Computed values

| Compound | Space group | Functional | Bulk modulus [GPa] | expt. |
|---|---|---|---|---|
| Li2Cd3GeTe3Se2S | Cm | r²SCAN+rVV10 | 30 | - |
| Fe2B5C7 | Amm2 | PBEsol | 246 | - |
| niobium trifluoride | #221 | r2SCAN | 103 | - |
| LiSc₂HfO₂N₂ | #47 | r2SCAN | 213 | - |
| K2NiTe2 | Immm | r²SCAN+rVV10 | 28 | - |
| RbSb₂O₄(PO₄) | #15 | r2SCAN | 91 | - |
| vanadium pentoxide | #75 | r²SCAN+rVV10 | 39 | V2O5 (Pmmn): bulk modulus = 50 GPa |
| CsZnInTe₃ | #15 | r²SCAN+rVV10 | 25 | - |
| Hf₂TiO₆ | #60 | r2SCAN | 170 | - |
| LuHfN2 | I41/amd | r2SCAN | 237 | - |
| AlPSe₄ | #82 | r2SCAN | 22 | - |
| ZnTaNbO₆ | #1 | r2SCAN | 90 | - |
| SrMg₅Pd | #63 | r2SCAN | 40 | - |
| SrCaN | #160 | r2SCAN | 31 | - |
| MgZnC | #216 | r2SCAN | 121 | - |
| Ti₄Nb₃C₂N₅ | #166 | r2SCAN | 301 | - |
| Mg3Zr12N16 | R-3m | r2SCAN | 190 | - |
| VIrSi | #216 | r2SCAN | 219 | - |
| LiInSeS | #216 | r²SCAN+rVV10 | 54 | - |
| zirconium diiodide | #194 | r2SCAN | 20 | - |
| Li₄Cd₂P₂Se | #164 | r²SCAN+D4 | 48 | - |
| ScGeSe3 | R-3 | r²SCAN+rVV10 | 32 | - |
| Ga₂GeTe | #122 | r²SCAN+rVV10 | 56 | - |
| Cs2HfWB2O9 | C2221 | r2SCAN | 40 | - |
| Ta2H3 | R-3c | r2SCAN | 208 | - |
| Pt₂TiO₆ | #18 | r²SCAN+U | 229 | - |
| Si13C12N | R3 | r2SCAN | 230 | - |
| MgPtBe₄ | #216 | r2SCAN | 148 | - |
| NiTeS | #62 | r2SCAN | 80 | - |
| CrTiTaO6 | P312 | r2SCAN | 255 | - |
| Cr₂BeSi₃ | #151 | r2SCAN | 182 | - |
| CaHo₆FeNi₈Sb₈ | #216 | r2SCAN | 96 | - |